DFT results

- monoclinic Al2As6Ga3In (space group Pm), neutral As_Ga (site 1 of 3), cell size N_atoms = 48: hybrid DFT (HSE06) computed widest gap near the Fermi level 0.798 eV, computed gap between filled and empty levels 0.798 eV